Calculated properties

Crystal	Space group	System	measured	Functional	Remark	Result
TiCu₂Pt₂	I4/mmm	-	-	MACE-MPA-0 (machine-learned potential)	without LO-TO splitting	highest phonon wavenumber at q = 0 (without LO–TO splitting) 257 1/cm
TiRu₄Zn₂Ge	P4/mmm	-	-	PET-OMat-S (machine-learned potential)	-	GH 83.58 GPa; E_Hill 219.6 GPa; elastic stiffness constant C11 313.9 GPa; elastic stiffness constant C12 118.3 GPa; elastic stiffness constant C13 154.7 GPa; elastic stiffness constant C33 284.2 GPa
FrYTe₂	P6₃/mmc	-	-	MS1	doubtful: it includes the strain energy of another functional's geometry	formation energy from the elements -1.48 eV atom⁻¹
MoCo	Pmma	-	-	MACE-MPA-0 (machine-learned potential)	-	cell volume per atom 12.9 Å³ per atom
YVO4	P4/nbm	-	-	TM	-	relative total energy (I41/amd phase taken as zero) 51.49 meV atom⁻¹
Hf₃TiPd₂	P4mm	(001) in-plane biaxial strain of -2.4%	-	HSE12s	-	calculated band gap 0.00 eV
MgZnSe₂	Pmc2₁	-	-	r2SCAN meta-GGA	-	formation energy from the elements -1.14 eV atom⁻¹
LaSnC	P4/nmm	-	-	DFT (PBEsol)	-	minimum optical phonon frequency ω_min at the Γ point (imaginary modes negative) -43.16 1/cm
zinc-blende beryllium selenide	F4̄3m	-	band gap = 4.0 eV	HSE06+D3(BJ)	-	calculated band gap 3.50 eV
BaSrHgSb₂	Cmc2₁	-	-	PET-OMat-S (machine-learned potential)	without LO-TO splitting	highest phonon wavenumber at q = 0 (without LO–TO splitting) 139 1/cm
Ga4AlP2Bi2Sb	Cm	-	-	PET-MAD-S 1.6 (machine-learned potential)	-	GH 33.72 GPa; E_Hill 83.93 GPa; highest zone-center phonon frequency of the computed cell 392.6 1/cm; mixing energy relative to Ga₄AlP₂Sb₃ and Ga₄AlP₂Bi₃ in the Cm structure 4.149 meV atom⁻¹; Hill-averaged Poisson ratio 0.244; longitudinal acoustic velocity (polycrystalline average) 4.163 km s⁻¹
Al3N2P	Imm2	-0.8% biaxial strain in the (001) plane	-	r2SCAN meta-GGA	without LO-TO splitting	highest phonon wavenumber at q = 0 (without LO–TO splitting) 668 1/cm